Crystal  Symmetry  System  Functional  Result
TiNbCu₂  Pmm2  at 8 GPa  r2SCAN meta-GGA  DOS near E_F (about ±0.2 eV) 0.645 states/eV per atom; ⟨v_F⟩ 4.142 10⁵ m/s
MnPdGe  P-62m  on the lattice of TiPdGe  GGA-PBE  DOS near E_F (about ±0.2 eV) 0.448 states/eV per atom; spin polarisation of the electronic states near the Fermi level -42.55 %; largest single-site spin moment (m_max) 3.422 Bohr magnetons
WReS3Se  P3m1  -  revTPSS  DOS near E_F (about ±0.2 eV) 0.456 states/eV per atom; spin polarisation of the electronic states near the Fermi level 20.09 %; largest single-site spin moment (m_max) 0.471 Bohr magnetons
GeGa₂Te₄  R3̄m  +1.5% strain applied along the [0001] axis  GGA-PBE  DOS near E_F (about ±0.2 eV) 0.372 states/eV per atom
Ti₂NiSi  I4̄m2  in the Mn₂NiSi lattice  GGA-PBE  DOS near E_F (about ±0.2 eV) 0.687 states/eV per atom; ⟨v_F⟩ 2.335 10⁵ m/s; largest single-site spin moment (m_max) 0.000 Bohr magnetons
TiAg  P4/nmm  -  DFT-LDA  DOS near E_F (about ±0.2 eV) 0.531 states/eV per atom; ⟨v_F⟩ 4.402 10⁵ m/s
Ag  Im-3m  -  SCC-DFTB (tight binding)  DOS near E_F (about ±0.2 eV) 0.350 states/eV per atom; ⟨v_F⟩ 11.51 10⁵ m/s; energy relative to fcc 5.35 meV atom⁻¹
tantalum dioxide  I4₁/amd  -  WC  DOS near E_F (about ±0.2 eV) 0.216 states/eV per atom